Simulation summary

Compound	Space group	Theory	Calculated density [g/cm3]	E_hull (compound itself excluded from the hull) [meV per atom]	Crystal binding energy relative to isolated atoms [eV/atom]	D(E_F) [per eV per atom]
BaCdBiSb	I4/mmm	r2SCAN meta-GGA	7.19	-2	2.72	0.14